First-principles data

With r²SCAN, we obtain for V2NbC (space group Cmmm, no. 65) a ρ_calc of 6.75 g/cc, a formation energy with respect to competing phases of 63 meV per atom, an E_coh of 6.23 eV atom⁻¹ and a DOS at E_F of 0.54 per eV per atom.
With r²SCAN, we obtain for SnNi2Mg2 (space group Immm, no. 71) a ρ_calc of 5.73 g/cc, a formation energy with respect to competing phases of 53 meV per atom, an E_coh of 3.37 eV atom⁻¹ and a DOS at E_F of 0.42 per eV per atom.
With r²SCAN+rVV10, we obtain for Ge3SbTe6 (space group P2_1/m, no. 11) a ρ_calc of 6.17 g/cc, a formation energy with respect to competing phases of 97 meV per atom, an E_coh of 2.98 eV atom⁻¹ and a DOS at E_F of 0.24 per eV per atom.
Calculations on TaZr2Te6 (space group C2/m, no. 12) with rev-vdW-DF2 yield a ρ_calc of 7.27 g/cc, a formation energy with respect to competing phases of 27 meV per atom and a DOS at E_F of 0.45 per eV per atom.
With r²SCAN+U, we obtain for Fe4Y2Ba6O15 (space group P2/c, no. 13) a ρ_calc of 5.47 g/cc and a formation energy with respect to competing phases of -10 meV per atom.
With r²SCAN, we obtain for MoLi5O5 (space group C2/m, no. 12) a ρ_calc of 3.42 g/cc, a formation energy with respect to competing phases of 45 meV per atom and an E_coh of 4.67 eV atom⁻¹.
With r²SCAN, we obtain for Zn11NiLa (space group C2/m, no. 12) a ρ_calc of 7.64 g/cc, a formation energy with respect to competing phases of 63 meV per atom, an E_coh of 2.15 eV atom⁻¹ and a DOS at E_F of 0.35 per eV per atom.
With optB86b-vdW, we obtain for Pt3Se4 (space group R-3m, no. 166) a ρ_calc of 10.65 g/cc, a formation energy with respect to competing phases of 11 meV per atom and a DOS at E_F of 0.34 per eV per atom.
Calculations on Rb2AlF5 (dirubidium pentafluoroaluminate) (space group P4/mmm, no. 123) with rev-vdW-DF2 yield a ρ_calc of 3.35 g/cc and a formation energy with respect to competing phases of 4 meV per atom.
Calculations on NiGeO3 (space group R-3, no. 148) with r²SCAN+U yield a ρ_calc of 6.18 g/cc and a formation energy with respect to competing phases of 25 meV per atom.
Calculations on W5Li7O16 (space group P1, no. 1) with r²SCAN+U+rVV10 yield a ρ_calc of 6.87 g/cc and a formation energy with respect to competing phases of 93 meV per atom.
Calculations on Sc8C3N (space group R-3m) with r²SCAN yield a ρ_calc of 3.30 g/cc, a formation energy with respect to competing phases of -1 meV per atom, an E_coh of 5.78 eV atom⁻¹ and a DOS at E_F of 0.41 per eV per atom.
Calculations on Ag3PTe4 (space group Pmn2_1, no. 31) with r²SCAN+rVV10 yield a ρ_calc of 6.05 g/cc, a formation energy with respect to competing phases of 83 meV per atom and an E_coh of 2.85 eV atom⁻¹.
Calculations on MoLa2LiO6 (space group P2_1/c, no. 14) with r²SCAN+U yield a ρ_calc of 6.27 g/cc and a formation energy with respect to competing phases of -1 meV per atom.
With vdW-DF3-opt2, we obtain for Ga2Mg2Se4S (space group P-3m1, no. 164) a ρ_calc of 4.34 g/cc and a formation energy with respect to competing phases of 23 meV per atom.
Calculations on HgSbP (space group R3m, no. 160) with rev-vdW-DF2 yield a ρ_calc of 6.98 g/cc, a formation energy with respect to competing phases of 111 meV per atom and a DOS at E_F of 0.14 per eV per atom.